1. Pd(100)|NiO|NiO|MgO at +1% strain: VASP (PBE+U) work function 3.29 eV, ordering energy 64.9 meV, work of separation 0.802 J/m²
2. Ag(100)|MgO|MgO|NiO at +0.6% strain: VASP (PBE+U) work function 3.72 eV, ordering energy 45.2 meV, work of separation 0.406 J/m²